Computed values

YMn2C2 (I4/mmm), FM | PBEsol+SOC | total magnetic moment per atom 0.22 μ_B/atom
TbPtC2 (Amm2), [100] axis strained uniaxially by +1% | mBEEF (remark: doubtful: the run may have ended in a false, metastable or unconverged electronic or spin state) | total magnetic moment per atom 1.46 μ_B/atom
CoNiCu3 (Imm2), P = 10 GPa | DFT (r2SCAN) | total magnetic moment per atom 0.43 μ_B/atom
MnFe3Co2Pt4 (Pmm2) | DFT (r2SCAN) | total magnetic moment per atom 1.88 μ_B/atom
CoNiO3 (R-3) | DFT-PBEsol | total magnetic moment per atom 0.20 μ_B/atom
MnI3 (P63/mcm), 90° spiral spin structure | rev-vdW-DF2 | total magnetic moment per atom 0.00 μ_B/atom
Co2PtCu (P4mm) | DFT-PBEsol | total magnetic moment per atom 0.88 μ_B/atom
Mn4Bi3 (C2/m) | hybrid DFT (HSE06) | total magnetic moment per atom 2.25 μ_B/atom
VFe5Cu2 (I4/mmm) | PBEsol+SOC (remark: doubtful) | total magnetic moment per atom 1.29 μ_B/atom
HfFeBC (P4/nmm) | r2SCAN+SOC (remark: not the ground state) | total magnetic moment per atom 0.33 μ_B/atom
Cs2NaFeBr6 (Fm-3m) | mBEEF (remark: not the ground state) | total magnetic moment per atom 0.50 μ_B/atom
Ti8CoZn3 (P4/mmm), +4.5% shear deformation between [110] and [001] | AM05 | total magnetic moment per atom 0.00 μ_B/atom
CrMnSb2O8 (Cmmm), +1.5% shear deformation between [010] and [100] | hybrid DFT (HSE06) | total magnetic moment per atom 0.58 μ_B/atom
NaRhF6 (R-3), +1% isotropic strain within the (0001) plane | DFT (r2SCAN) | total magnetic moment per atom 0.25 μ_B/atom
MnFe2PtNi2 (P2/m) | GAM | total magnetic moment per atom 1.84 μ_B/atom
Mg2RuFeO6 (R3), R3 ordered phase, 23% dissimilar pairs | rVV10 (remark: doubtful) | total magnetic moment per atom 0.43 μ_B/atom
LaNiO2 (P4/mmm) | DFT (r2SCAN) | total magnetic moment per atom 0.24 μ_B/atom
MnTiCl6 (R-3), +3.38% shear deformation between [11-20] and [0001] | DFT (r2SCAN) | total magnetic moment per atom 0.62 μ_B/atom
VMnFeZn (F-43m) | DFT (r2SCAN) (remark: doubtful) | total magnetic moment per atom 1.01 μ_B/atom
MnCd7SeTe7 (Pmm2) | DFT-PBEsol | total magnetic moment per atom 0.31 μ_B/atom
Cr4ZrSe8 (P-3m1), +0.75% biaxial strain in the (0001) plane | OFR2 | total magnetic moment per atom 0.87 μ_B/atom
MgV2O5 (Cmcm), [001] axis strained uniaxially by +1.2% | DFT (r2SCAN) | total magnetic moment per atom 0.25 μ_B/atom
Hf2FeAl (P4/mmm), parallel spins | PBEsol+SOC | total magnetic moment per atom 0.22 μ_B/atom
Mn3Ir4Ga (Pmmm), (001) in-plane biaxial strain of -2.4%, no out-of-plane cell relaxation | hybrid DFT (HSE06) | total magnetic moment per atom 1.41 μ_B/atom